| compound | case | theory | remark | on-site IFC of Si (isotropic) [eV/Å²] |
|---|---|---|---|---|
| InN | Si on the In site (SiIn), charge state +1 | DFT (PBEsol) | the host's gap nearly or wholly closes in this functional | 23.2 |